First-principles data

r²SCAN predicts that the Co 2p core level of Zr6Co7Al16 (Fm-3m) (reference: CoTe2, in space group 164) has a XPS binding energy referenced to EF of 778.07 eV, a XPS chemical shift of 0.01 eV, an initial-state contribution to the core-level shift of 0.32 eV and a final-state screening contribution to the chemical shift of -0.31 eV.
r²SCAN predicts that the Ta 4f core level of Ta2B (I4/mcm) (reference: tantalum, in space group 229) has a XPS binding energy referenced to EF of 22.19 eV, a XPS chemical shift of 0.59 eV, an initial-state contribution to the core-level shift of 0.40 eV and a final-state screening contribution to the chemical shift of 0.19 eV.
r²SCAN gives Ge 3d in Ge1 Hf3 (P42/n) (reference: germanium, in space group 227) a XPS binding energy referenced to EF of 28.04 eV, a XPS chemical shift of -1.32 eV, an initial-state contribution to the core-level shift of -1.13 eV and a final-state screening contribution to the chemical shift of -0.19 eV.
r²SCAN predicts that Bi 4f in anti-ThCr2Si2-type La2BiO2 (reference: bismuth, in space group 166) has a XPS binding energy referenced to EF of 155.73 eV, a XPS chemical shift of -1.27 eV, an initial-state contribution to the core-level shift of -0.83 eV and a final-state screening contribution to the chemical shift of -0.44 eV.
r²SCAN gives Cu 2p in L10 NiCu (P4/mmm) (reference: copper, in space group 225) a XPS binding energy referenced to EF of 932.48 eV, a XPS chemical shift of -0.22 eV, an initial-state contribution to the core-level shift of 0.04 eV and a final-state screening contribution to the chemical shift of -0.26 eV.
r²SCAN gives the V 2p core level of D022 VPt3 (I4/mmm) (reference: vanadium, in space group 229) a XPS binding energy referenced to EF of 512.26 eV, a XPS chemical shift of 0.16 eV, an initial-state contribution to the core-level shift of 1.06 eV and a final-state screening contribution to the chemical shift of -0.91 eV.
r²SCAN predicts that Ir 4f in CsCl-type IrAl (reference: iridium, in space group 225) has a XPS binding energy referenced to EF of 60.97 eV, a XPS chemical shift of 0.17 eV, an initial-state contribution to the core-level shift of -0.06 eV and a final-state screening contribution to the chemical shift of 0.23 eV.
r²SCAN predicts that B 1s in manganese tetraboride (Immm) (reference: ZrB2, in space group 191) has a XPS binding energy referenced to EF of 188.12 eV, a XPS chemical shift of 0.22 eV, an initial-state contribution to the core-level shift of 0.21 eV and a final-state screening contribution to the chemical shift of 0.01 eV.